| compound | space group | system | method | surface energy per unit area [J/m²] |
|---|---|---|---|---|
| manganese tungsten oxide (Mn3WO6) | R3 | (0001) facet | r²SCAN+U+rVV10 | 1.05 |